Calculated properties

CrO4Sc [Cmcm] was studied in AM05, where its average DOS within approximately ±0.4 eV of the Fermi level equals 0.403 states/eV per atom, its DOS spin polarization near EF equals 90.03 % and its largest single-site spin moment (m_max) equals 0.826 μ_B.
Within SG4, Se substituting for S (6-fold site) in Sr3MgY3S8 [R-3m] (1 in 16) is found to have an average DOS within approximately ±0.4 eV of the Fermi level of 0.185 states/eV per atom.
The neutral Mn vacancy in Hf2IrMn [Fm-3m] (cell size N_atoms = 32) was studied in DFT-PBEsol, where its average DOS within approximately ±0.4 eV of the Fermi level equals 0.366 states/eV per atom.
A Li dopant on a vanadium site in D022 Al3V (1 out of 9) was studied in DFT (r2SCAN), where its average DOS within approximately ±0.4 eV of the Fermi level equals 0.257 states/eV per atom.